First-principles data

Within DFT-LDA, an SnS-type monolayer of GeSe (at -2% strain along the armchair axis with the other axis held, relaxed from a polar start) (remark: not checked against measurements) is found to have a computed band gap of 0.7 eV.

Within PW6B95-D3(BJ)//ωB97X-D3(BJ), the gas-phase oxidative addition Rh(MeCp) + NH3 → RhH(MeCp)(NH2) (remark: the same calculation in ωB97M-V missed its lab check on activation energies) is found to have an activation enthalpy at 298 K (from separated reactants, singlet path) of 21.9 kJ/mol.

Within r2SCAN meta-GGA, the B_{Mg}–Ti_{Mg} center in rock-salt MgO (charge +2, C1 but nearly Cs symmetry, local vibrational mode: the highest of 4) (remark: its lab check passed, but had no case like this) is found to have a harmonic wavenumber of 1156 cm-1 and a harmonic wavenumber (¹⁰B in place of ¹¹B at the defect's B) of 1198 cm-1.

SiFCH₃(a) → CH₃(a) + SiF(a) on the molybdenum (110) surface was studied in optB88-vdW//rev-vdW-DF2 (remark: the same calculation in rev-vdW-DF2 missed its lab check), where its activation barrier from the adsorbed reactant equals 0.32 eV.

the gas-phase dissociative ionization e⁻ + Se(tBu)Cl → SeCl⁺ + tBu + 2 e⁻ was studied in r²SCAN-D4//ωB97X-D3(BJ) (remark: not checked against measurements), where its thermochemical threshold energy at 0 K equals 11.52 eV.

oxygen interstitial (O_i) in a-In-Ga-Zn-O with In:Ga:Zn = 2:1:1 (where at net charge 0 the defect is a peroxide dumbbell, its two O ends bound to In at 2.25/2.27/2.28 Å and 2.15/2.59 Å respectively) was studied in HISS (remark: a learned potential made the glass; not checked against measurements, and a related check on crystals missed; a single hole may be bound too weakly; one site in one model; a lower form of another sort isn't counted), where its transition level below conduction band (0/-1) equals 1.68 eV, its transition level below conduction band (-1/-2) equals 1.78 eV, its transition level above valence band (0/-1) equals 1.71 eV and its transition level above valence band (-1/-2) equals 1.61 eV.

Within transition-state theory on rev-vdW-DF2//r²SCAN+rVV10, tricarbonyl(trimethylenemethane)ruthenium adsorbed on a full inhibitor layer of butanethiol (bound by BuSH → C4H9S* + ½ H2; 6.1 per nm²), less one molecule per cell, on bare cobalt(0001) (supercell area 1.47 nm², p_gas = 10 Pa) (remark: not checked against measurements; with estimated vibrations) is found to have a log10 of the equilibrium fractional coverage by the intact molecule, ignoring reactions (250 °C) of -12.0.

Within r²SCAN+rVV10, Me2S adsorbed on α-cristobalite SiO2(101) with 4.9 single silanols per nm² (molecular adsorption, coverage 0.61 nm⁻²) is found to have a net Bader charge on the adsorbate of 0.07 e and a vacuum level shift on adsorption of -0.07 eV.

C on O's site in bixbyite In2O3 (Ia-3) (charge +4, C relaxed off the site, like an interstitial beside a vacancy, no free-carrier scattering) was studied in HSE06 (partly with r²SCAN force constants) + T-matrix and Boltzmann transport (remark: the same calculation in r2SCAN missed its lab check on dopants that give free carriers; the defect's scattering is probably a little low; the change in the bonds probably reaches beyond the atoms calculated; rough, as an atom is too loosely held to be harmonic), where its lattice thermal conductivity at 300 K (1e17 defects/cm³) equals 12.7 W/(m K), its lattice thermal conductivity at 300 K (1e18 defects/cm³) equals 12.7 W/(m K), its lattice thermal conductivity at 300 K (1e19 defects/cm³) equals 11.9 W/(m K) and its lattice thermal conductivity at 300 K (1e20 defects/cm³) equals 8.63 W/(m K).

surface decomposition of SiBr₂Cl* to SiBr₂* + Cl* on the Si termination of TaSi₂(101̄2) was studied in r²SCAN+rVV10//rev-vdW-DF2 (remark: the same calculation in rev-vdW-DF2 missed its lab check), where its activation barrier from the adsorbed reactant equals 0.11 eV.

Within LDA on r²SCAN+rVV10 geometries, an unsupported (100) thin film of fluorite-structured CeO₂ (Fm-3m) with 3 cation layers (clean surface) (remark: not checked against measurements) is found to have a surface energy (mean of both faces) of 1.8 J/m2, an energy relative to the bulk cubic (fluorite, Fm-3m) phase of 1125.7 meV per cation and a magnitude of the difference between its faces' vacuum levels of 0.00 eV.

the splitting of a free PtBr(CO)₂ molecule into neutral Pt(CO)₂ and Br fragments was studied in CCSD(T)//ωB97X-D3(BJ) (remark: not checked against measurements), where its bond dissociation energy at 0 K equals 1.51 eV.